First-principles data

When O7 Ra3 Ru1 (#127) is calculated with r2SCAN meta-GGA, the E_form is -1.93 eV atom⁻¹.